DFT results

HSE06 on r2SCAN geometries gives a Ga atom (bonded to 4 O; 1.80 Å from the defect) at an O vacancy (charge 0; the missing O was bonded to 2 Ga and 1 Zn; nearest metals Ga at 1.7 Å, Ga at 1.8 Å, Zn at 1.9 Å, Zn at 2.9 Å and Zn at 3.6 Å) in reduced-density amorphous InGaZnO4 (ρ = 5.24 g cm⁻³) (remark: such values missed their lab check; a learned potential made the glass) a quadrupole coupling C_Q of ⁷¹Ga of -19.2 MHz.